Simulation summary

In2GaPAs2 in Imm2 | DFT (PBE) | mean In–neighbor distance (4 nearest neighbors): 2.639 angstrom
As1 In8 P6 Sb1 in Cm | DFT (PBE) | mean In–neighbor distance (4 nearest neighbors): 2.631 angstrom